Task: estimate the GFN1-xTB (tight binding) result for Mo2SSe3 (space group P-3m1) (-1.5% biaxial strain in the (0001) plane) (remark: doubtful: it relaxed to a cell whose proportions differ from the given one's by over 8%).
Answer: volume 19.2 Å³ per atom